Simulation summary

According to scalar-relativistic PBE0, the silicon–rubidium neutral-atom pair in isolation (lowest electronic state found, relative to the separated-atom limit) (remark: not checked against measurements) has a potential energy of interaction with the atoms 1.8 Å apart of 5.566 eV, a potential energy of interaction with the atoms 2 Å apart of 2.650 eV, a potential energy of interaction with the atoms 2.2 Å apart of 1.131 eV, a potential energy of interaction with the atoms 2.4 Å apart of -0.231 eV and a potential energy of interaction with the atoms 2.6 Å apart of -1.024 eV. According to RPBE//rev-vdW-DF2, AlCl3* → AlCl2* + Cl* on Rh(211) (remark: it probably has a faster way to split) has a barrier height from the adsorbed reactant to the transition state of 0.03 eV and an apparent activation energy relative to the gas-phase reactant of -1.62 eV. At the r2SCAN+rVV10 level, an inhibitor layer of hexanethiol (bound by HexSH + OH* → C6H13S* + H2O) on OH-terminated amorphous Al2O3 (7.2 OH nm⁻²) (supercell area 1.11 nm², surface density 0.9 molecules per nm²) (remark: one patch of a glass that a learned potential made; the slab has a lower form) shows a mean S-Al bond length to the surface of 2.22 Å, a mean Bader (QTAIM) charge of a molecule's largest adsorbed fragment of -0.80 e and a change in cell dipole moment relative to the uninhibited surface, positive with the positive end outward of -0.11 e Å. According to harmonic transition-state theory on r2SCAN+rVV10//rev-vdW-DF2, the surface reaction Ni(cyclo[CCHCHCHCH])(ads) → Ni(ads) + cyclo[CCHCHCHCH](ads) on NiSi2(111) (Si termination) (remark: the same calculation in rev-vdW-DF2 missed its lab check on barriers; no saddle was found on the path) has a log10(kf/s⁻¹) at 200 °C of 5.4, a log10(kf/s⁻¹) at 300 °C of 6.9, a log10(kf/s⁻¹) at 400 °C of 7.9 and a log10 of the reverse rate coefficient in s⁻¹ per surface site at 300 °C, for unit coverages of the reacting species of 9.2. At the r2SCAN ΔSCF on r2SCAN+rVV10 geometries level, a C atom (bonded to 3 H and Al; C-Al 1.99 Å) of intact adsorbed AlMe3 on amorphous HfO2 with 6.7 OH per nm² (coverage 0.84 per nm²) (remark: its lab check passed, but had no case like this; one small patch, and a learned potential made the glass; a bond of the surface opens) shows a binding energy Eb of the carbon 1s level with respect to the vacuum level of the surface without adsorbates (calibrated to one measured line) of 287.97 eV. At the HSE06 (partly with r2SCAN force constants) + T-matrix and Boltzmann transport level, an As-for-N substitution in beta-silicon nitride (site N 6h, q=+2, As off-site (interstitial + vacancy type), w/o ph-e scattering, directional avg.) (remark: the same calculation in r2SCAN missed its lab check on dopants that give free carriers; the defect's scattering is probably a little low; rough, as it's largely extrapolated to long waves; this method makes the pure crystal's conductivity far too high) shows a κL at 300 K with 1 × 10²¹ defects/cm³ of 20.6 W m⁻¹ K⁻¹. At the optB88-vdW//rev-vdW-DF2 level, loss of a C atom from CH2C(O)CHC(C)O* to the Ru(10-11) surface, leaving CH2C(O)CHCO* + C* (remark: the same calculation in rev-vdW-DF2 missed its lab check) shows a barrier height from the adsorbed reactant to the transition state of 1.37 eV. At the r2SCAN ΔSCF on r2SCAN+rVV10 geometries level, an N atom (in C4H12NSi; bonded to 2 C and Si, and to Si of the surface) of reacted SiMe2(NMe2)2 (split into C4H12NSi (on Ge and Si) and C2H6N (on Si)) on clean, dimerized Si0.5Ge0.5(100) with p(2x2) dimer buckling (surface coverage 0.82 nm⁻²) (remark: not checked against measurements; one random arrangement of the alloy; other products may be lower) shows a ΔBE(N 1s) relative to N bonded to 2 C and 1 Si in Me2Si(NMe2)2(g) of 1.50 eV, an initial-state shift ΔE_init(N 1s) relative to N bonded to 2 C and Si in a free SiMe2(NMe2)2 molecule of 3.81 eV and a N 1s ΔEB, final-state part (ref. N bonded to 2 C and 1 Si in SiMe2(NMe2)2 gas) of -2.31 eV. At the r2SCAN meta-GGA level, H_i in a-Sn-Zn-O (Sn:Zn = 1:2) (charge state +1, H forms a hydroxyl on an O with two Sn neighbours (2.09, 2.11 Å), nearest other O 1.48 Å from H) (remark: a learned potential made the glass; this method's wavenumbers just missed their lab check) shows an O-H stretching mode frequency (harmonic) of 2574 cm^-1, an O–H distance of 1.024 Å and a Bader charge on H of 0.64 e. At the r2SCAN meta-GGA level, an extra Mg atom in ordinary-density amorphous SiO2 built by bond switching (q = 0, average of the lowest-energy sites of the cells) (remark: not checked against measurements; the glass is a bond-switching model) shows a heat of solution relative to bulk Mg of 0.55 eV and a solution energy relative to an isolated Mg atom of -1.16 eV. According to r2SCAN-D4//ωB97X-D3(BJ), the gas-phase dissociative ionization e⁻ + TaCl5(NHMe2) → TaCl5⁺ + HNMe2 + 2 e⁻ (remark: not checked against measurements) has a 0 K thermochemical threshold energy of 11.34 eV. At the HSE06 on r2SCAN geometries level, an O atom (bonded to 1 In, 1 Ga and 2 Zn; 2.95 Å from the defect) at an O vacancy holding two H (charge +2; as one H on metal and a hydroxyl; the missing O was bonded to 4 In; nearest metals In at 2.3 Å, In at 2.3 Å, In at 2.3 Å, In at 2.6 Å and Ga at 3.6 Å) in amorphous InGaZnO4 of low density (5.53 g/cm³) (remark: such values missed their lab check; a learned potential made the glass) shows a ¹⁷O quadrupolar coupling constant C_Q of 4.11 MHz. At the transition-state theory on RPBE//r2SCAN+rVV10 level, the reaction SiH3CH3(g) → SiH3* + CH3* (dissociative adsorption) at two neighbouring rebonded atoms at a step's foot (bare Si and bare Si) on otherwise H-covered Si(001)-2×1 with rebonded SB steps (4.73 nm² cell) (remark: r2SCAN+rVV10 missed its lab check on barriers) shows a log10 of the rate in s⁻¹ per unoccupied site for gas-phase reactant at 1 Torr crossing the barrier at 400 °C of -7.1, a log10 of the rate in s⁻¹ per unoccupied site for gas-phase reactant at 1 Torr crossing the barrier at 600 °C of -5.0, a log10 of the rate in s⁻¹ per unoccupied site for gas-phase reactant at 1 Torr crossing the barrier at 800 °C of -3.7 and a log10 of the rate in s⁻¹ per unoccupied site for gas-phase reactant at 1 Torr crossing the barrier at 1000 °C of -2.8. According to DFT-LDA, titanium-doped ZrO2 in the polar Pca2_1 phase, Ti on 6.25% of cation sites (ε = -2% (biaxial), (111) film, Zr30Ti2O64 SQS supercell, uniform P reversal along the tetragonal-mediated path) (remark: not checked against measurements) has a ferroelectric switching barrier of 33.1 meV per formula unit, an energy difference between the reversed and initial states at fixed dopant positions of -1.2 meV per formula unit and a Psp (half the switching charge along c) of 61.2 μC/cm². According to scalar-relativistic r2SCAN, the aluminum–lead neutral-atom pair in isolation (minimum-energy electronic state among those found) has an E(HOMO) at a distance of 0.25 Å of -3.60 eV, an E(HOMO) at a distance of 0.3 Å of -3.20 eV, an E(HOMO) at a distance of 0.35 Å of -2.54 eV, an E(HOMO) at a distance of 0.4 Å of -2.23 eV, an E(HOMO) at a distance of 0.45 Å of -2.14 eV and an E(HOMO) at a distance of 0.5 Å of -2.11 eV. According to ωB97X-D3(BJ), the gas-phase ligand-exchange reaction WF6 + Al(CH3)3 → W(CH3)F5 + Al(CH3)2F has a reacting W-F bond length in reactant 1 of 1.84 Å, a first-reactant Mayer bond order for the W–F bond that undergoes reaction of 1.09, a q(W) (Hirshfeld, reactant 1) of 0.99 e, a length of the reacting Al–C bond in the second reactant of 1.96 Å, a Mayer bond order of the second reactant's reacting aluminum–carbon bond of 1.05 and an Al Hirshfeld charge (reactant 2) of 0.59 e. At the harmonic transition-state theory on rev-vdW-DF2 level, the elementary step BH2OC(CH3)(CHC(CH3)(O))(ads) → acac(ads) + BH2(ads) on the Mo(110) surface (acac: acetylacetonate) (remark: this method missed its lab check on barriers) shows a log10(kf/s⁻¹) at 200 °C of 8.4, a log10(kf/s⁻¹) at 300 °C of 9.4, a log10(kf/s⁻¹) at 400 °C of 10.1, a log10 of the reverse rate coefficient in s⁻¹ per surface site at 300 °C, for unit coverages of the reacting species of 4.4 and a reactive sticking coefficient at 300 °C (log10) of 0.0. According to r2SCAN meta-GGA, Sb on N's site at the inversion domain boundary of the type IDB* on (10-10) in GaN (gallium nitride) [P6_3mc, no. 186] (net charge 0 e) (remark: not checked against measurements) has an E_seg at the site nearest the fault plane, negative for binding of 0.181 eV and a ΔE_seg (most favorable site near the fault, negative = segregation favored) of -0.043 eV. At the LAK on r2SCAN geometries level, an O atom (bonded to 1 In and 3 Zn at 1.93 to 2.17 Å) in amorphous In-Zn oxide (In:Zn = 1:3) (defect-free, quenched sample 2) (remark: such values missed their lab check; a learned potential made the glass; the sign means little, as η is near 1) shows a ¹⁷O quadrupolar coupling constant C_Q of -3.01 MHz. At the r2SCAN meta-GGA level, an extra Ru atom in organosilicate glass (SiCOH) with one methyl group to each Si (charge +1, mean over cells' lowest sites) (remark: this method missed its lab check; the glass is a bond-switching model) shows a nearest-neighbor distance of Ru of 1.83 Å. At the rev-vdW-DF2 level, SiF2I2 adsorbed on Si-terminated tetragonal MoSi2(112) (remark: this method missed its lab check) shows an adsorption energy (negative values indicate binding) of -0.55 eV and a formation energy (gas-phase reference states: HF, SiH4, HI, H2) of -4.31 eV. At the DD-r2SCAN level, a Zn-for-La substitution in hexagonal lanthana (M_tot = 1 μ_B at q = -2, M_tot = 0 μ_B at q = -3) (remark: one charge is never the lowest (negative U); the host also self-traps holes; such values missed their lab check) shows a vertical emission energy for radiative hole capture at charge state -3 of 3.36 eV. According to ωB97M-V//ωB97X-D3(BJ), the gas-phase dissociative electron attachment e⁻ + InMe2(SH) → InMe(SH) + CH3⁻ (remark: not checked against measurements) has a 0 K thermochemical threshold energy of 2.66 eV. According to ωB97M-V//ωB97X-D3(BJ), cleavage of the Ir(O2CH)2–O2CH bond in gas-phase Ir(O2CH)3 (remark: not checked against measurements) has a BDE at 0 K of 3.42 eV. According to transition-state theory on r2SCAN+rVV10, the reaction [C2H3O2]* + MoCp2H2 → H* + [C2H3O2]MoH(C5H5)2* (MoCp2H2 = bis(cyclopentadienyl)dihydridomolybdenum) at a full inhibitor layer of acetic acid (bound by AcOH → C2H3O2* + ½ H2; 7.4 per nm²) on clean W(110) (at a gas pressure of 10 Pa, in a 1.48 nm² simulation cell) (remark: not checked against measurements; from a constrained structure, not a true saddle; the final products' energy is unknown; with estimated vibrations) has a log10 of the net rate per site in s⁻¹ at 150 °C, ignoring competing reactions of -104.3, a log10 of the net rate per site in s⁻¹ at 250 °C, ignoring competing reactions of -84.6 and a log10 of the net rate per site in s⁻¹ at 350 °C, ignoring competing reactions of -71.1. At the transition-state theory on optB88-vdW//r2SCAN+rVV10 (no better than guessing on published processes) level, the initial uptake of MoCl5 after the inhibitor pyridine (100 Pa; a full layer wherever it stays) on bare (100) face of TiN vs. amorphous SiO2 with 4.1 OH per nm² (precursor pressure of 10 Pa) (remark: r2SCAN+rVV10 missed its lab check on sticking probabilities; first steps on ideal surfaces, not a film's selectivity; one patch of a glass that a learned potential made; the limits are for a further step that takes 1 s or no time; the slab has a lower form; this approach missed its lab check on selectivity; uptake on SiO2 may be too low; uptake on TiN(100) may be too high) shows a log₁₀ of uptake rate on TiN(100) over SiO2 (lower limit, 400 °C) of -2.3, a log₁₀ of uptake rate on TiN(100) over SiO2 (lower limit, 550 °C) of -4.7, an upper-bound log10 uptake-rate ratio TiN(100)/SiO2 at 400 °C of 0.4 and an upper-bound log10 uptake-rate ratio TiN(100)/SiO2 at 550 °C of 1.0. According to transition-state theory on r2SCAN+rVV10 (no better than guessing on published processes), the initial uptake of dichlorobis(cyclopentadienyl)hafnium with no inhibitor on Cu2O(100) with 5.6 bridging OH per nm² (a model of copper's native oxide) versus amorphous SiO2 with 4.1 OH per nm² (precursor at 10 Pa) (remark: this method missed its lab check on sticking probabilities; first steps on ideal surfaces, not a film's selectivity; one patch of a glass that a learned potential made; the reference surface relaxed to a lower form; the slab has a lower form; this approach missed its lab check on selectivity; uptake on SiO2 may be too low) has a log10(rate on oxidised Cu / rate on SiO2) at 250 °C of 2.9 and a log10(rate on oxidised Cu / rate on SiO2) at 350 °C of 3.2. At the PBE0-D3(BJ)//ωB97X-D3(BJ) level, gaseous ZrCl2(NEt2)⁻ (singlet, anion of: dichloro(diethylamido)zirconium) shows a singlet-to-triplet electronic energy change of 0.04 eV. At the DFT (PBEsol) level, cluster of 2 Sb atoms on Cu(111) (without surface reaction) (remark: the same calculation in r2SCAN+rVV10 missed its lab check) shows an energy of the heaped or upright form less the flat-lying form of 2.27 eV. According to DFT-LDA, Sc-doped wurtzite AlN with Sc on 8.33% of cation sites ((0001) layer biaxially strained by -2%, one Al44Sc4N48 quasirandom cell, no configurational averaging) (remark: the same calculation in r2SCAN+rVV10 missed its lab check) has a high-frequency dielectric constant perpendicular to the c axis of 4.65 and an electronic contribution-only relative permittivity ε∞,33, 3 ∥ c of 4.91. According to r2SCAN meta-GGA, an O atom (bonded to 2 In and 2 Zn; 3.47 Å from the defect) at interstitial H (charge -1; as a hydroxyl; nearest metals Zn at 2.3 Å, In at 2.6 Å, In at 2.8 Å, Zn at 2.9 Å and In at 2.9 Å) in amorphous In-Ga-Zn oxide (In:Ga:Zn = 5:1:6) (remark: not checked against measurements; a learned potential made the glass; it may ionize in a larger cell; metals trap two of the electrons, and in HSE06 such forms are almost never as stable as charge +1; without the cell's charged background, about 0.2 eV higher per unit of positive charge; with the core hole its sign may differ) has an initial-state ΔBE(O 1s) vs. the O mean in the defect-free film of 0.34 eV and an initial-state ΔBE(O 1s) vs. the same atom without the defect of 0.14 eV. At the r2SCAN on r2SCAN+rVV10 geometries level, a Cl atom (in BCl2; bonded to B; one of 2 alike) of reacted BCl3 (split into BCl2 (on Ge) and Cl (on Ge)) on bare Ge(100) in the p(2×2) buckled-dimer reconstruction (surface coverage 0.78 nm⁻²) (remark: other products may be lower) shows a ground-state QTAIM charge of Cl of -0.70 e.